Simulation summary

compound & space group & system & method & result \\
\hline
cubic Y$_{2}$CuAu & Fm$\bar{3}$m & same cell size and shape as Y$_{2}$CuGa & HSE06 & electronic density of states near the Fermi level (within about 0.2 eV) 0.429 states/eV per atom; average band velocity magnitude at E$_{F}$ 5.608 10⁵ m/s \\
monoclinic Ba$_{3}$MgCd$_{2}$O$_{6}$ & C2 & - & WC & average volume per atom 18.5 Å³/atom \\